Computed values

According to RPBE//r2SCAN+rVV10, the ligand transfer F* + AlCl(CH3)2 → CH3* + AlFCl(CH3), which hands CH3 to the added Al atom (originally bonded to 5 F) on α-AlF3(01-12) with one extra AlF3 formula unit (A = 1.92 nm² per surface cell) (remark: r2SCAN+rVV10 missed its lab check on barriers; a higher saddle may lie on the way; the barrier may be largely the molecule's release from another site) has a reaction barrier with respect to the adsorbed reactant of 1.35 eV, a transition-state energy relative to the separated reactants of 0.32 eV, a reverse activation energy from the adsorbed products of 0.36 eV and an overall activation energy with desorption included, taken as the largest climb from any state to a later one of 1.35 eV.
According to HSE06-D3(BJ)//r2SCAN+rVV10, the etch step SOCl2(g) → Cl (on 1 Hf) + SOCl (on 1 Hf and 1 O) (SOCl2 breaking its S-Cl bond) on a-HfO2 surface, no adsorbates (A = 1.19 nm² per surface cell) (remark: not checked against measurements; one patch of a glass that a learned potential made) has a reaction barrier with respect to the adsorbed reactant of 0.39 eV, a transition-state energy relative to the separated reactants of -1.08 eV and a backward reaction barrier of 1.96 eV.